Simulation summary

1. elemental silicon-I, Pt_{Si}-Te_{Si} complex, charge +2, atom: Te with 3 Si at 2.57 to 2.59 Å and 1 Pt at 2.59 Å, part of the defect: r2SCAN ΔSCF (remark: such values missed their lab check, which had only other elements; one k-point can split like atoms by about 0.3 eV) Te 3d XPS chemical shift vs. Te on the Si site (q = +2) -0.54 eV, initial-state Te 3d binding-energy shift with respect to the Te_Si defect with charge +2 -0.57 eV, core-hole screening contribution to the Te 3d binding-energy shift with respect to substitutional Te_Si with charge +2 0.03 eV
2. zincblende cadmium(II) telluride (No. 216), Sn_{Cd}, charge +2, atom: Te with 1 Sn at 2.81 Å and 3 Cd at 2.96 Å, 2.8 Å from the defect: HSE06 ΔSCF on r2SCAN geometries (remark: such values missed their lab check, which had only other elements) Te 3d core-level shift relative to the perfect crystal 1.11 eV